DFT results

Formula & Symmetry & System & Method & Result \\
\hline
Rh-Fe-Ir compound Rh$_{6}$FeIr & P$\bar{6}$m2, no. 187 & m/n superlattice, m = 1, n = 1 & MACE-MPA-0 (machine-learned potential) & shear modulus (Hill average) 122.6 GPa; Young's modulus (Hill average) 318.1 GPa; highest zone-centre vibration of the computed cell 221.1 cm⁻¹; Poisson's ratio (Hill average) 0.297; longitudinal speed of sound in a polycrystal 5.750 km/s; transverse speed of sound in a polycrystal 3.090 km/s \\
lutetium tantalum niobium oxide (Lu$_{2}$TaNbO$_{8}$) & C2, no. 5 & m/n superlattice, m = 1, n = 1 & PBEsol & hole mass (harmonic mean over directions) 1.760 m_e; shear modulus (Hill average) 73.74 GPa; Young's modulus (Hill average) 193.0 GPa; highest zone-centre vibration of the computed cell 805.0 cm⁻¹; Poisson's ratio (Hill average) 0.309; longitudinal speed of sound in a polycrystal 5.474 km/s \\